First-principles data

Task: estimate the TM result for tetragonal SnCoAu₂ [P4/mmm, tetragonal] (remark: doubtful: it relaxed to a cell whose proportions differ from the given one's by over 8%).
Answer: cell volume per atom 17.3 Å^3/atom

Q: What does HSE06 hybrid DFT give for monoclinic InScLa₂O₆ [C2/m, monoclinic]?
A: The calculated direct gap E_g,dir is 5.868 eV.

Task: estimate the r2SCAN meta-GGA result for rhombohedral AgCa₂LiCl₆ [R3, rhombohedral] (under an applied pressure of 1 GPa).
Answer: optical transition energy (median) 9.784 eV

Q: What does r2SCAN meta-GGA give for tetragonal CuIr₃Ti₂Si₄ [P4̄m2, tetragonal]?
A: The elastic stiffness constant C33 is 333.0 GPa, the elastic stiffness constant C44 is 45.59 GPa and the ν_VRH is 0.387.

Task: estimate the r2SCAN meta-GGA result for monoclinic Al₂Sc₂YN₅ [C2/m, monoclinic] (biaxial ε_∥ = -0.5%, (001) plane).
Answer: largest Sc–ligand distance in the first coordination shell 2.312 angstrom and out-of-plane strain normal to (001) 0.192 %

Q: What does DFT (PBEsol) give for orthorhombic AuAgNa₂Te₂ [Amm2, orthorhombic]?
A: The cell volume per atom is 25.9 Å^3/atom.

Task: estimate the PBEsol+D3(BJ) result for hexagonal Cu₂BaSi [P6₃/mmc, hexagonal].
Answer: electronic DOS in a window of about ±0.2 eV centered on the Fermi energy 0.404 states/eV per atom

Task: estimate the r2SCAN meta-GGA result for Ta2NbN3 [P-6] (+0.75% biaxial strain in the (0001) plane).
Answer: cell volume per atom 11.6 Å^3/atom

Task: estimate the HSE06 hybrid DFT result for cubic HgCa₃O [Pm3̄m, cubic].
Answer: calculated energy band gap 0.00 eV

Q: What does PET-OMat-S (machine-learned potential) give for tetragonal AlPd₂Pt [P4/mmm, tetragonal]?
A: The lowest optical-branch frequency at the BZ center (negative for an imaginary mode) is 103.5 cm-1.

Task: estimate the DFT-LDA result for TaW2ReS8 [Cm] (-1% uniaxial strain along [001]).
Answer: electronic DOS in a window of about ±0.4 eV centered on the Fermi energy 0.354 states/eV per atom

Task: estimate the DFT-LDA result for tetragonal Cd₃FeLu₄ [P4/mmm, tetragonal].
Answer: electronic DOS in a window of about ±0.2 eV centered on the Fermi energy 0.715 states/eV per atom

Task: estimate the r2SCAN meta-GGA result for NiAuIn4 [P4/mmm].
Answer: calculated energy band gap 0.00 eV

Task: estimate the r2SCAN meta-GGA result for triclinic Cu₄P₃Se₄ [P1̄, triclinic].
Answer: electron band mass 0.45 mₑ

Q: What does DFT (PBEsol) give for monoclinic BiSn₄In₄Sb₃ [Pm, monoclinic]?
A: The calculated energy band gap is 0.00 eV.

Task: estimate the r2SCAN meta-GGA result for trigonal In₉AgNi₅ [P31m, trigonal] (biaxial ε_∥ = -1%, (0001) plane).
Answer: cell volume per atom 18.0 Å^3/atom

Task: estimate the HSE06 hybrid DFT result for tetragonal Au₂SrBaS₂H₂ [P4mm, tetragonal].
Answer: calculated energy band gap 1.49 eV

Task: estimate the r2SCAN meta-GGA result for orthorhombic AlIn₄As₄Sb [Imm2, orthorhombic] (remark: doubtful: the gap is so narrow that the bands may be inverted).
Answer: harmonic mean of the directional hole effective masses 0.058 mₑ

Task: estimate the DFT-LDA result for triclinic C₈H₁₆N₂O₈S₂ [P1̄, triclinic] (under an applied pressure of 4 GPa).
Answer: calculated direct gap E_g,dir 2.743 eV

Task: estimate the PET-MAD-S 1.6 (machine-learned potential) result for K2NiF4-type ZnRb₂F₄.
Answer: cell volume per atom 16.6 Å^3/atom

Task: estimate the vdW-DF result for rhombohedral GaS [R3̄m, rhombohedral] (biaxially strained by +2% in the (101̄0) plane, cell otherwise fixed).
Answer: electron band mass 0.21 mₑ

Task: estimate the SevenNet-0 (machine-learned potential) result for tetragonal RhFeTi₄ [P4/mmm, tetragonal] (remark: without LO-TO splitting).
Answer: highest Γ-point phonon frequency 243 cm-1

Q: What does DFT (PBEsol) give for Ba2ScTaO6 [P4/mmm] (-1% uniaxial strain along [001]) (remark: doubtful)?
A: The mean clamped-ion dielectric constant is 5.181 and the directionally averaged long-wavelength refractive index is 2.276.

Task: estimate the WC result for cubic VHfF₆ [Fm3̄m, cubic].
Answer: formation energy per atom -3.51 eV per atom

Q: What does vdW-DF3-opt2 give for BaCa3O12 [C2]?
A: The harmonic mean of the directional hole effective masses is 2.538 mₑ.

Q: What does r2SCAN+D4+SOC give for orthorhombic LiSb₃O₄Br₂ [Amm2, orthorhombic]?
A: The calculated direct gap E_g,dir is 2.833 eV.

Task: estimate the HSE06 hybrid DFT result for Sr2AlNbO6 [Fm-3m] (+1.5% biaxial strain in the (111) plane).
Answer: calculated energy band gap 4.47 eV

Q: What does PET-OMAD-S (machine-learned potential) give for cubic Ni₂Sc₂Se₇ [Fd3̄m, cubic]?
A: The cell volume per atom is 19.8 Å^3/atom.

Task: estimate the PBEsol+SOC result for Mn2Fe3Al4 [P-3m1] (at 12 GPa).
Answer: electronic DOS in a window of about ±0.2 eV centered on the Fermi energy 0.954 states/eV per atom, highest spin moment of any atom 2.272 Bohr magnetons and maximum absolute m_orb over all atomic sites 0.051 Bohr magnetons

Q: What does DFT (PBEsol) give for rhombohedral HfZn₂GeO₆ [R3, rhombohedral]?
A: The formation energy per atom is -2.17 eV per atom.

Task: estimate the MACE-MPA-0 (machine-learned potential) result for orthorhombic CrV₂Ti [Immm, orthorhombic] (remark: without LO-TO splitting).
Answer: highest Γ-point phonon frequency 254 cm-1

Task: estimate the DD-r2SCANH result for tetragonal Cd₂B₂SiO₇ [P4̄2₁m, tetragonal].
Answer: calculated energy band gap 6.23 eV